[PBEsol] PtCuAl4 in I422, Cd substituting for Al, 1 in 16: near-Fermi-level density of states (DOS, window half-width ≈ 0.4 eV) = 0.353 states/eV per atom
[LDA] trigonal WNbS3Se in P3m1, no. 156, neutral sulfur vacancy (V_S) (site 2 of 3), 24-atom cell (remark: doubtful): near-Fermi-level density of states (DOS, window half-width ≈ 0.4 eV) = 0.427 states/eV per atom
[PBE] PdSn in Pnma: near-Fermi-level density of states (DOS, window half-width ≈ 0.4 eV) = 0.261 states/eV per atom
[LAK] orthorhombic Ti3NbO8 in Cmmm, no. 65: near-Fermi-level density of states (DOS, window half-width ≈ 0.4 eV) = 0.498 states/eV per atom
[GFN1-xTB (tight binding)] orthorhombic MoW2NbSe8 in Pmm2, no. 25, neutral molybdenum-on-tungsten antisite defect (Mo_W) (site 1 of 2), 24-atom cell: near-Fermi-level density of states (DOS, window half-width ≈ 0.4 eV) = 0.306 states/eV per atom
[PBE] Nb2CAl in R-3m, Ga substituting for Al, 25% Ga: near-Fermi-level density of states (DOS, window half-width ≈ 0.4 eV) = 0.527 states/eV per atom
[PBEsol] spinel-type AlFe2O4 (remark: doubtful): near-Fermi-level density of states (DOS, window half-width ≈ 0.4 eV) = 0.456 states/eV per atom, spin polarization near the Fermi level = -65.21 %
[r²SCAN+rVV10] hexagonal MoNbS2Se2 in P-6m2, no. 187, bismuth on the molybdenum site (Bi_Mo), 1 in 4 (remark: doubtful): near-Fermi-level density of states (DOS, window half-width ≈ 0.4 eV) = 0.572 states/eV per atom
[r²SCAN] A15 GaNb3 in Pm-3n, no. 223, neutral gallium-on-niobium antisite defect (Ga_Nb), 32-atom cell: near-Fermi-level density of states (DOS, window half-width ≈ 0.4 eV) = 0.960 states/eV per atom
[PBE] orthorhombic CoRhAs in Pnma, no. 62: near-Fermi-level density of states (DOS, window half-width ≈ 0.4 eV) = 0.841 states/eV per atom, spin polarization near the Fermi level = -21.53 %, maximum local spin moment = 0.346 μB
[r²SCAN] orthorhombic Mo2ZrHfSi2 in Pmc2_1, no. 26, neutral hafnium-on-zirconium antisite defect (Hf_Zr), 24-atom cell: near-Fermi-level density of states (DOS, window half-width ≈ 0.4 eV) = 0.419 states/eV per atom
[LDA] Au5CuSn6 in P-3m1, Pd substituting for Au (site 2 of 3), 20% Pd: near-Fermi-level density of states (DOS, window half-width ≈ 0.4 eV) = 0.387 states/eV per atom